DFT results

[GGA-PBEsol] LaRh₂Si₂(100) slab (space group I4/mmm), film thickness 6.1 Å: density of states within about 0.2 eV of the Fermi level = 0.746 states/eV per atom
[r2SCAN+D3(BJ)] AgCu(001) slab (space group P4/nmm), film thickness 14.0 Å: density of states within about 0.2 eV of the Fermi level = 0.279 states/eV per atom
[r²SCAN] PtAg₃ (space group R3̄m): density of states within about 0.2 eV of the Fermi level = 0.322 states/eV per atom, mean Fermi velocity = 10.21 10⁵ m/s
[GGA-PBEsol] MgZrPdCu(110) slab (space group F4̄3m), film thickness 11.3 Å (remark: doubtful): density of states within about 0.2 eV of the Fermi level = 0.771 states/eV per atom